Compound & Space group & Theory & Remark & Result \\
\hline
Ca3LaZn4 & P4/mmm & DFT-r2SCAN & - & imaginary part of the dielectric constant due to interband transitions at 0.5 eV 97; imaginary part of the dielectric constant due to interband transitions at 0.75 eV 55; imaginary part of the dielectric constant due to interband transitions at 1 eV 24; imaginary part of the dielectric constant due to interband transitions at 1.25 eV 15; imaginary part of the dielectric constant due to interband transitions at 1.5 eV 15; imaginary part of the dielectric constant due to interband transitions at 2 eV 12 \\
Mg5Ga4Al4 & I4/m & DFT-r2SCAN & metallic, and in good metals electrons carry most of the heat & ratio of bulk modulus to shear modulus 2.59; longitudinal sound velocity 5.21 km/s; shear sound velocity 2.63 km/s; average elastic wave velocity v_m 2.95 km/s; T_D 331 K; minimum lattice thermal conductivity κ_min 0.83 W/m-K \\
Sr2Sn & Pnma & r²SCAN + SOC & - & spin splitting of the valence band 0.00 meV; spin-splitting parameter α of the valence band 0.00 eV Å; spin splitting of the conduction band 0.00 meV; spin-splitting coefficient α_CB 0.00 eV Å \\
Mg14CoCrO16 & P4/mmm & DFT-HSE06 & - & calculated bandgap energy 0.00 eV \\
Pd6Au5In & Immm & DFT-r2SCAN & - & 5p orbital population per In atom (occupied states) 2.0; barycentre of the filled part of the In 5p band referenced to the Fermi energy -3.88 eV \\
CsNa2PuCl6 & R3 & DFT-HSE06 & - & calculated direct band gap 3.71 eV \\
Pd8SnGe2 & C2/m & DFT-r2SCAN & - & unscreened Drude plasma energy 4.95 eV; minimum unscreened plasma energy over polarizations 4.08 eV; plasmonic quality factor −ε_1/ε_2 at 633 nm 0.34; opaque-surface solar absorptance α_sol 37 %; T_lum (film thickness 10 nm) 28 %; hyperbolic bandwidth 0.00 eV \\
Y4GeSb2Te & P2/m & r²SCAN+rVV10 & - & unscreened Drude plasma energy 2.02 eV; minimum unscreened plasma energy over polarizations 1.90 eV; energy of the lowest-lying plasmon 15.25 eV; opaque-surface solar absorptance α_sol 61 %; T_lum (film thickness 10 nm) 37 %; hyperbolic bandwidth 0.00 eV \\